{"compound": "iodine pentafluoride", "space_group": "Cmc2_1, orthorhombic", "method": "G0W0+BSE", "binding energy of the lowest direct exciton [eV]": 2.731, "energy of the lowest bright exciton [eV]": 5.916, "refractive index at 589 nm with excitons": 1.529}
{"compound": "YOs2P2", "space_group": "I4/mmm, tetragonal", "method": "DFT (PBEsol)", "bulk modulus [GPa]": 195}
{"compound": "Rh5Ag", "space_group": "P4/mmm", "system": "at 4 GPa", "method": "MACE-MPA-0 (machine-learned potential)", "remark": "without LO-TO splitting", "highest zone-center phonon frequency [cm-1]": 196}
{"compound": "TaIrZn", "space_group": "Imm2, orthorhombic", "method": "optB86b-vdW", "density of states within about 0.2 eV of the Fermi level [states/eV per atom]": 0.560, "mean Fermi velocity [10⁵ m/s]": 4.766}
{"compound": "Zr3SiSe", "space_group": "Cmcm, orthorhombic", "system": "+2.4% biaxial strain in the (001) plane", "method": "rSCAN", "density of states within about 0.2 eV of the Fermi level [states/eV per atom]": 0.603}
{"compound": "Mg2CdZn3Te6", "space_group": "P3m1, trigonal", "method": "DFT (PBEsol)", "elastic constant C13 [GPa]": 27.80, "elastic constant C33 [GPa]": 78.35, "elastic constant C44 [GPa]": 12.95, "Poisson's ratio (Hill average)": 0.331, "longitudinal speed of sound in a polycrystal [km/s]": 3.572, "transverse speed of sound in a polycrystal [km/s]": 1.794}
{"compound": "YAgSSe", "space_group": "Cmm2, orthorhombic", "system": "+1.5% uniaxial strain along [010]", "method": "r2SCAN+D3(BJ)-ATM", "volume [Å³/atom]": 23.0}
{"compound": "CsRbV2N4", "space_group": "F-43m, cubic", "method": "DFT-LDA", "remark": "doubtful: it includes the strain energy of another functional's geometry", "formation energy [eV/atom]": -1.02}
{"compound": "ordered Ge0.5Si0.5C", "space_group": "R3m, rhombohedral", "system": "at 5 GPa", "method": "DFT (r2SCAN)", "remark": "doubtful: two programs disagree under PBEsol", "lattice thermal conductivity across the c axis at 300 K [W/(m K)]": 243.4}
{"compound": "ordered Si0.5Ge0.5", "space_group": "P-6m2, hexagonal", "system": "at 6 GPa", "method": "M06-SX", "volume [Å³/atom]": 19.7}
{"compound": "SrCa2P2", "space_group": "P-3m1, trigonal", "method": "DFT-LDA", "elastic Debye temperature [K]": 327.9}
{"compound": "LuZnNO", "space_group": "P4/mmm, tetragonal", "method": "PET-OMat-S (machine-learned potential)", "lowest optical phonon at the zone centre (negative if imaginary) [cm⁻¹]": -106.2}
{"compound": "Sr2LaSbO6", "space_group": "C2/m, monoclinic", "method": "hybrid DFT (HSE06)", "mean distance from the La site to its 6 nearest neighbours [Å]": 2.369}
{"compound": "CsYMgSe3", "space_group": "Cmcm, orthorhombic", "method": "PET-OMAD-S (machine-learned potential)", "elastic Debye temperature [K]": 193.7}
{"compound": "BiSb7", "space_group": "R3m", "method": "DFT-LDA", "transverse speed of sound in a polycrystal [km/s]": 1.931, "elastic Debye temperature [K]": 204.2}
{"compound": "scheelite SrWO4", "space_group": "I41/a", "system": "+0.75% uniaxial strain along [110]", "method": "DFT (r2SCAN)", "volume [Å³/atom]": 14.7}
{"compound": "lithium tetraselenophosphate", "space_group": "P-43m, cubic", "method": "DFT-LDA", "volume [Å³/atom]": 28.1}
{"compound": "Cu2Ag2SnSb", "space_group": "P4mm, tetragonal", "method": "hybrid DFT (HSE06)", "calculated band gap [eV]": 0.00}
{"compound": "Ba2LaNbO6", "space_group": "C2/m", "method": "hybrid DFT (HSE06)", "calculated band gap [eV]": 4.58}
{"compound": "Ta5V", "space_group": "P4/mmm, tetragonal", "system": "-3% uniaxial strain along [110]", "method": "DFT (r2SCAN)", "volume [Å³/atom]": 17.2}
{"compound": "BaSrI2Br2", "space_group": "Pmn2_1, orthorhombic", "method": "r2SCAN+D3(BJ)", "mean electron effective mass [m_e]": 0.52}
{"compound": "AgIn4AlSe8", "space_group": "P-42m", "method": "DFT (PBEsol)", "lowest optical phonon at the zone centre (negative if imaginary) [cm⁻¹]": 34.26}
{"compound": "CaZn2Si", "space_group": "R-3m", "method": "HSE12s", "density of states within about 0.2 eV of the Fermi level [states/eV per atom]": 0.365, "mean Fermi velocity [10⁵ m/s]": 7.350}
{"compound": "RuPb2", "space_group": "I4/mcm", "method": "DFT (r2SCAN)", "lowest optical phonon at the zone centre (negative if imaginary) [cm⁻¹]": 45.58}